First-principles data

At the DFT-r2SCAN level, the C-C pair (CAl–CO) in α-Al₂O₃ (charge -3, C1 symmetry, atom: the other of the defect's two C, with 1 C and 1 Al as neighbours) shows a highest single-atom vibrational wavenumber with all other atoms frozen of 1375 1/cm, a second-highest vibrational wavenumber from the single-atom partial Hessian (all other atoms frozen) of 575 1/cm and a single-atom vibrational frequency in the softest direction with all other atoms frozen of 483 1/cm. At the DFT (LDA) level, monoclinic (P21/c) ZrO2 with Gd on 18.8% of the cation sites and compensating vacancies on 4.69% of the O sites (stress-free, one quasi-random Zr26Gd6O61 cell) (remark: not checked against measurements; the polar phase is strongly distorted; a more distorted form of the stress-free polar phase is lower) shows a total energy difference with respect to the polar Pca2_1 polymorph of 0.1 meV per formula unit. At the DFT-HSE06 level, substitutional Mn on the Hf site (MnHf) in monoclinic HfO₂ (charge +2, spin 5/2, about C1 symmetry, nucleus: O with 1 Mn at 2.05 Å and 2 Hf at 2.29 to 2.39 Å, 2.05 Å from the atom with the most spin) shows an isotropic hyperfine parameter a for ¹⁷O of -11.5 MHz, a ¹⁷O dipolar hyperfine coupling T (A∥ = a_iso + 2T) of -25.0 MHz, a ¹⁷O quadrupole coupling constant of -12.9 MHz, a η of 0.39, a Voronoi spin population of the atom of 0.877 electrons and a l = 0 projected spin population in the atom's PAW sphere of 0.013 electrons. At the r2SCAN+rVV10 level, wurtzite BeO with Mg on 4.17% of the cation sites (stress-free, one quasi-random Be46Mg2O48 cell, single domain) shows a clamped-ion term e33^(0) of -0.56 C m⁻², an e33 (internal-strain contribution) of 1.03 C m⁻² and a C33 at fixed internal atomic coordinates of 506 GPa.